DFT results

orthorhombic WMo11 in Immm, neutral vacant Mo site (site 3 of 5), 24-atom cell, Mo-rich; LDA (remark: doubtful: it includes the strain energy of another functional's geometry); energy of formation: 3.5 eV
orthorhombic SrPb3Ti4O12 in Amm2, neutral vacant O site (site 3 of 5), 40-atom cell, from the pure elements; OFR2 (remark: doubtful: it includes the strain energy of another functional's geometry); energy of formation: 5.3 eV
orthorhombic Cs3AgF4 in Immm, neutral vacant Cs site (6-fold site), 32-atom cell, from the pure elements; SevenNet-l3i5 (machine-learned potential); energy of formation: 3.1 eV
Ti2Te3 in R-3, neutral Ti vacancy (6-fold site), 30-atom cell, Te-rich; PBEsol; energy of formation: -0.1 eV
tetragonal BaPt2Ga2 in P4/nmm, neutral vacant Ga site (5-fold site), 30-atom cell, from the pure elements; r2SCAN; energy of formation: 1.7 eV
Ni2Se3S, neutral Se-on-Ni antisite defect (next to 2 S and 4 Se) in a sheet, 36-atom cell, from the pure elements; PET-OMat-S (machine-learned potential); energy of formation: 1.6 eV
LaCu2Zn2 in I4/mmm, neutral Zn-on-La antisite, 25-atom cell, from the pure elements; HSE06 (remark: doubtful: it includes the strain energy of another functional's geometry); energy of formation: 2.1 eV
orthorhombic InGa5As3Sb3 in Pmm2, neutral As-on-Sb antisite defect (site 1 of 3), 24-atom cell, from the pure elements; r2SCAN+D3(BJ)-ATM; energy of formation: -0.5 eV
monoclinic As2Se3 in C2/m, neutral vacant Se site (site 2 of 3), 30-atom cell, As-rich; rev-vdW-DF2 (remark: doubtful: the cell's symmetry or starting geometry may have kept it from a lower structure); energy of formation: 1.0 eV
trigonal K3TiTa2O9 in P-3m1, neutral Ti-on-Ta antisite defect, 30-atom cell, from the pure elements; SevenNet-0 (machine-learned potential); energy of formation: 2.4 eV
cubic YMnCo4 in F-43m, neutral Mn-on-Y antisite defect, 24-atom cell, from the pure elements; optPBE-vdW (remark: doubtful: it includes the strain energy of another functional's geometry); energy of formation: 1.4 eV
tetragonal MoCoGa in I4mm, neutral Mo-on-Ga antisite defect, 27-atom cell, from the pure elements; HSE06 (remark: doubtful: it includes the strain energy of another functional's geometry); energy of formation: 0.7 eV
orthorhombic Nb14WRh in Cmmm, neutral W-on-Nb antisite defect (site 3 of 6), 32-atom cell, from the pure elements; PET-OMat-S (machine-learned potential); energy of formation: 0.0 eV
hexagonal LiBaP in P63/mmc, neutral vacant P site, 24-atom cell, from the pure elements; r2SCAN; energy of formation: 4.3 eV
Cs2NaTlF6 in Fm-3m, neutral Na vacancy, 40-atom cell, from the pure elements; PET-OMat-S (machine-learned potential); energy of formation: 5.7 eV
orthorhombic Al4PAs2Sb in Amm2, neutral Al-on-As antisite defect, 32-atom cell, from the pure elements; WC (remark: doubtful: it includes the strain energy of another functional's geometry); energy of formation: 2.9 eV
monoclinic Cd7ZnSe5Te3 in Pm, neutral native Te interstitial, 32-atom cell, from the pure elements; PET-MAD-S 1.6 (machine-learned potential); energy of formation: 1.9 eV
monoclinic Sn4GeSi9 in Cm, neutral vacant Sn site (site 4 of 4), 42-atom cell, from the pure elements; HSE06 (remark: doubtful: it includes the strain energy of another functional's geometry); energy of formation: 2.1 eV
monoclinic La6SiGe2Se3 in C2/m, neutral vacant Ge site, 36-atom cell, from the pure elements; HSE06 (remark: doubtful: it includes the strain energy of another functional's geometry); energy of formation: 1.9 eV
hexagonal SrAs in P-6m2, neutral He interstitial, 32-atom cell, As-rich; SCAN+rVV10 (remark: doubtful: it includes the strain energy of another functional's geometry); energy of formation: 0.4 eV
tetragonal NbRh2Al in P4/mmm, neutral vacant Al site, 32-atom cell, from the pure elements; r2SCAN+SOC; energy of formation: 3.9 eV
tetragonal Mg2Y3Sc in P4/mmm, neutral Sc-on-Mg antisite defect, 54-atom cell, from the pure elements; SevenNet-0 (machine-learned potential); energy of formation: 0.4 eV
trigonal Mg3Pd4Al2 in P-3m1, neutral Al-on-Pd antisite defect (8-fold site), 36-atom cell, from the pure elements; r2SCAN; energy of formation: 1.4 eV
rhombohedral MgPd3In3 in R-3m, neutral vacant In site, 28-atom cell, from the pure elements; PET-OMat-S (machine-learned potential); energy of formation: 1.3 eV